indium gallium zinc oxide (ZnInGaO4) (space group R3m, no. 160), niobium incorporated on the indium sublattice / DD-RSH-CAM / ZPL (h⁺ capture at q = +1) 3.79 eV / lattice relaxation energy for hole capture by the +1 charge state 1.11 eV / avg. phonon energy (h⁺ capture at q = +1) 73 meV / lower bound on the Huang–Rhys factor S for hole capture in charge state +1 15.1 / classical nonradiative hole-trapping barrier (defect charge +1 before capture) 1.62 eV / Eem (radiative h⁺ capture, initial charge +1) 2.68 eV
amorphous SiO2 surface with 4.1 OH groups per nm², band of the antisymmetric deformation of CH3 bonded to C (2 modes per cell) at the reacting site after the step O-H* + Si(nPr)(OMe)3 → O-Si(nPr)(OMe)2* + MeOH, cell area 1.5 nm² / r²SCAN+rVV10 (remark: such values missed their lab check in r2SCAN+rVV10; one small patch, and a learned potential made the glass; the product may have lower forms) / mean harmonic wavenumber weighted by IR intensity 1491 cm⁻¹ / harmonic frequency ω of the deuterated analog (D for H) 1079 cm⁻¹
Ru(0001), with a quarter layer of O in hcp hollows (2×2), surface Ru atom (bonded to H, O and 9 Ru; 1.1 Å below the adsorbate-free surface's top heavy atom) beside the adsorbed product of the step Pt(MeCp)Me3 → C9H15Pt* + H* (Pt(MeCp)Me3 dissociates at a C-H bond of the ring's methyl), coverage 0.99 per nm² / r²SCAN on r²SCAN+rVV10 geometries (remark: the product may have lower forms) / Bader effective charge of ruthenium in the ground state 0.27 e / q_Bader(Ru) with the core hole (hole charge included) -0.05 e
silicon (Si) (space group Fd-3m, no. 227), In substituting for Si at the Lomer dislocation, Burgers vector 1/2⟨110⟩, line along ⟨110⟩, glide plane (001), core structure: 5/7 ring, one defect per 15.4 Å of line / r2SCAN (remark: not checked against measurements; the crystal between the cell's cores is strongly sheared) / 0/-1 charge-state transition energy in the bulk crystal, away from the dislocation, referenced to the bulk valence band edge 0.07 eV
amorphous HfO2 with 6.7 F per nm², ligand transfer F* + In(CH3)3 → CH3* + InF(CH3)2, which hands CH3 to a top Hf atom (originally bonded to 5 F and 1 O), 1.19 nm² cell / RPBE//r²SCAN+rVV10 (remark: not checked against measurements; one patch of a glass that a learned potential made; the ligand ends on another atom; the surface is metastable, as it has a lower form) / energy of the separated products relative to the separated reactants 1.35 eV / E_des of the gaseous product 0.69 eV
molybdenum (Mo) (space group Im-3m, no. 229), self-supporting film (orientation (100), thickness 0.63 nm), 4 layers of atoms, upper face decorated with ordered hydrogen adatoms (10.1 nm⁻²), J ∥ [001], T = 300 K / RPBE on rescaled r²SCAN geometries (remark: not checked against measurements) / ballistic-limit G/W 9.02 G₀/nm / area-normalized ballistic conductance 1.10 ×10¹⁵ S/m² / ratio of ballistic conductance per cross-sectional area to that of the bulk 0.883 / conductivity ratio σ/σ_bulk assuming equal, constant relaxation times 0.523